DFT results

| Compound | Space group | System | Theory | Remark | Result |
|---|---|---|---|---|---|
| Ta6MoCo5 | Immm | - | r²SCAN | not the ground state | density of states within about 0.4 eV of the Fermi level 0.482 states/eV per atom; spin polarisation near the Fermi level 50.69 %; largest spin moment on one atom 1.682 μB |
| Ga2MnSbO8 | Cmmm, orthorhombic | under an applied pressure of 5 GPa | r²SCAN | - | density of states within about 0.4 eV of the Fermi level 0.244 states/eV per atom; spin polarisation near the Fermi level 74.55 %; largest spin moment on one atom 2.375 μB |
| Al3RuHf2 | P6_3/mmc, hexagonal | uniaxial strain ∥ [11-20]: +2.4% | HSEsol | - | density of states within about 0.4 eV of the Fermi level 0.528 states/eV per atom; energy relative to the unstrained cell 5.557 meV/atom; uniaxial stress, positive in tension 4.730 GPa |
| VWCr4 | Pmma | - | GGA-PBEsol | - | density of states within about 0.4 eV of the Fermi level 1.296 states/eV per atom |
| BiAg2SbSe4 | Cmme, orthorhombic | - | LDA | - | density of states within about 0.4 eV of the Fermi level 0.208 states/eV per atom |
| Sn3Hg3S2Te4 | P4mm, tetragonal | fixed Pb3Sn3S2Te4 cell | TASK | - | density of states within about 0.4 eV of the Fermi level 0.308 states/eV per atom |
| GaAlNp | P6/mmm, hexagonal | biaxial ε∥ = +3.6%, (0001) plane | GGA-PBEsol | - | density of states within about 0.4 eV of the Fermi level 1.541 states/eV per atom; spin polarisation near the Fermi level 40.16 %; largest spin moment on one atom 3.295 μB; energy relative to the unstrained cell 24.33 meV/atom; mean in-plane stress, positive in tension 5.874 GPa |
| PtRhScMg | P4_2/mmc, tetragonal | - | r²SCAN | - | density of states within about 0.4 eV of the Fermi level 0.284 states/eV per atom |
| Cm3CdO4 | R-3m, rhombohedral | - | GGA-PBEsol | doubtful | density of states within about 0.4 eV of the Fermi level 0.570 states/eV per atom |
| La4SbSe2S | Fmmm | - | GGA-PBEsol | - | density of states within about 0.4 eV of the Fermi level 0.535 states/eV per atom |
| Ga3In3N3PAs2 | P1, triclinic | - | r2SCAN-L | - | density of states within about 0.4 eV of the Fermi level 0.153 states/eV per atom |
| Cr5CuSe8 | F-43m, cubic | - | GGA-PBEsol | - | density of states within about 0.4 eV of the Fermi level 0.303 states/eV per atom; spin polarisation near the Fermi level 91.85 %; largest spin moment on one atom 3.297 μB |